DFT results

- ordered In0.75Ga0.25P (space group Cm): PBE formation energy per atom -0.3 eV/atom
- germanium monosulfide (GeS) (space group R3m): rev-vdW-DF2 unit-cell edge length a 3.798 Å, unit-cell edge length c 9.829 Å, density ρ 4.248 g/cm3, average nearest-neighbor distance ⟨dNN⟩ 2.559 Å [experiment: GeS (amorphous): density 3.31 g/cm³]
- Co3Ni5Si3Ge (space group Pm): PET-OMat-S (machine-learned potential) average volume per atom 11 Å3/atom
- Ti3MoCN3 (space group Amm2), under biaxial strain of -3% in the (001) plane: LDA calculated E_gap 0.0 eV
- B3N2P (space group Amm2): r²SCAN+D3(BJ) average volume per atom 11 Å3/atom
- Ge2BiSb3Te8 (space group Cm), pressurized to 4.5 GPa: LDA average volume per atom 27 Å3/atom
- Sr2PbZrO6 (space group Fm-3m): PBEsol average volume per atom 15 Å3/atom
- Zr4CN3 (space group R-3m), under biaxial strain of +1.2% in the (0001) plane: PBEsol density of electronic states g(E) within roughly 0.2 eV on either side of the Fermi level 0.303 states/eV per atom, strain energy 5.065 meV/atom, avg. in-plane stress (+ = tension) 5.734 GPa
- Ca2CrGaO5 (space group Ima2): PBE+U formation energy per atom -2.8 eV/atom
- 2H-copper gallium oxide (space group P6_3/mmc), under biaxial strain of +2% in the (0001) plane: PBE lowest ω_opt(Γ) (< 0 if imaginary) 45.01 cm-1, average ε∞ 5.738, n∞ (orientational average) 2.395
- CoPtGeSi (space group Pmn2_1): LAK calculated E_gap 0.0 eV
- Cs2Co3SnF12 (space group R-3m): r²SCAN largest local magnetic moment (spin contribution) 2.750 μ_B
- nickel phosphorus trisulfide (NiPS3) (space group C2/m), under biaxial strain of +0.5% in the (001) plane: r²SCAN magnetic moment per atom 0.0 μB per atom
- MoWCr2N2 (space group P4mm): PET-OMat-S (machine-learned potential) (remark: without LO-TO splitting) ω_max(Γ) 558 cm-1
- Hg4Se3Te (space group Pmm2): r²SCAN lowest ω_opt(Γ) (< 0 if imaginary) 14.16 cm-1
- Co4GeSi3 (space group P21), +1.2% uniaxial strain along [010]: LDA density of electronic states g(E) within roughly 0.4 eV on either side of the Fermi level 0.597 states/eV per atom
- tsumoite (bismuth monotelluride): GFN1-xTB (tight binding) bulk modulus B0 72 GPa
- VHfTaC3 (space group P-3m1): rVV10 density of electronic states g(E) within roughly 0.4 eV on either side of the Fermi level 0.346 states/eV per atom
- KLiTa2O6 (space group R32): r²SCAN effective mass of electrons 0.51 m_e
- SrSnSe2Te (space group R3m): LDA (remark: doubtful: it includes the strain energy of another functional's geometry) formation energy per atom -0.8 eV/atom
- BaSrF2Cl2 (space group Imma), ε_[001] = -0.75%, uniaxial: PBE average volume per atom 22 Å3/atom
- BaPbZr2O6 (space group Pmm2): WC calculated E_gap 3.4 eV
- La2ScIn9 (space group P-3m1): SevenNet-l3i5 (machine-learned potential) bulk modulus B0 48 GPa
- AuSn2 (space group Fm-3m): MACE-MPA-0 (machine-learned potential) G_VRH 13.52 GPa, Young's modulus (Voigt–Reuss–Hill average) 38.05 GPa, c11 95.79 GPa, c12 53.95 GPa, c44 10.03 GPa [experiment: AuSn2 (Pbca): Young's modulus 103 GPa (interfacial layer, nanoindentation)]